Calculated properties

Pb₂SSe (R3̄m, #166), neutral Pb-on-Se antisite defect, 52-atom cell | PBEsol (remark: doubtful) | total spin magnetic moment of the cell 0.163 Bohr magnetons | largest local magnetic moment (spin contribution) 0.029 Bohr magnetons